DFT results

An O atom (neighbours Ga at 1.92 Å (which has 4 O), Zn at 1.97 Å (4 O), In at 2.13 Å (5 O), Zn at 2.25 Å (5 O); 2.48 Å from the defect) at an O vacancy (charge 0; the missing O was bonded to 3 In and 1 Ga; nearest metals Ga at 1.8 Å, In at 2.0 Å, In at 2.3 Å, In at 2.6 Å and Ga at 3.6 Å) in amorphous InGaZnO₄ was studied in DFT-r2SCAN (remark: not checked against measurements; a learned potential made the glass; it may ionize in a larger cell; with the core hole its sign may differ), where its initial-state oxygen 1s core-electron binding energy minus its mean value in the film without defects equals 0.62 eV and its initial-state O 1s core-level binding energy shift relative to the same atom in the defect-free structure equals 0.25 eV. BH₂OC(CH₃)(CHC(CH₃)(O))(ads) → BHOC(CH₃)(CHC(CH₃)(O))(ads) + H(ads) on Ru(0001) was studied in harmonic transition-state theory on optB88-vdW//rev-vdW-DF2 (remark: the same calculation in rev-vdW-DF2 missed its lab check on barriers), where its lg(k_rev/s⁻¹) at 300 °C, site-normalised, unit coverages equals 10.9 and its common logarithm of the reaction probability per molecule striking the surface from the gas at 300 °C equals 0.0. Within r²SCAN+rVV10, the etch step CHF3(g) → CHF2 (on 1 Si) + F (on 1 Si) (CHF3 breaking its C-F bond) on bare Si(100) with tilted surface dimers in a p(2×2) arrangement (surface area of 1.18 nm² per cell) (remark: not checked against measurements) is found to have an intrinsic barrier from the adsorbed state of 0.49 eV, a transition state energy with respect to the separated reactants of 0.22 eV, a transition-state energy relative to the final state, E_TS − E_FS of 2.90 eV and an overall barrier (largest rise from any state to a later one) of 0.49 eV. The band of the O-H stretch of weakly hydrogen-bonded OH bonded to Si (one mode per cell) at the reacting site before the step O-H* + Ru(EtCp)(dmpd) → O-Ru(EtCp)* + Hdmpd (dmpd = 2,4-dimethylpentadienyl) on α-cristobalite SiO₂(101) surface with 4.9 single silanol groups per nm² (in-plane cell area of 1.6 nm²) was studied in r²SCAN+rVV10, where its mean bond length ⟨r⟩ of the stretching bonds equals 0.968 angstrom, its bond-parallel Cartesian force constant k_∥ between the two bonded atoms equals 47.1 eV/Å² and its d_HB(H···O) equals 2.30 angstrom. Within r²SCAN on r²SCAN+rVV10 geometries, an O atom (in C10H14CuO4; bonded to C and Cu, and to Mo of the surface) of the adsorbed product of the step Cu(acac)2 → Cu(acac)* + acac* on clean Mo(110) (adsorption density 0.89 nm⁻²) (remark: the product may have lower forms) is found to have a net Bader charge of the oxygen atom in the ground state of -1.19 e, a Bader atomic charge q(O) in the core-hole final state, hole charge counted of -0.75 e and an adsorbate's uptake of Bader electrons in response to core ionisation (overstates the charge transfer) of 0.79.